Simulation summary

Mg3In2Cl8 in C2/m, no. 12 by r2SCAN+rVV10 → electron effective mass along [010] 1.6 mₑ, me* at 23° from the ab-plane normal 2.0 mₑ, conduction-band effective mass at 3° from [10−1] 3.7 mₑ
ZrN2I4 in P-1 by r2SCAN+rVV10 → me* along a 0.27 mₑ, electron effective mass along [010] 44 mₑ
CaMg2BiAs in P3m1 by r2SCAN+rVV10 → electron effective mass in the ab plane 0.27 mₑ, electron effective mass along the c axis 2.3 mₑ
Gd3ScO6 in Cmc2_1, no. 36 by DFT-r2SCAN → electron effective mass along [010] 3.4 mₑ, electron effective mass along the c axis 3.9 mₑ, me* along a 6.8 mₑ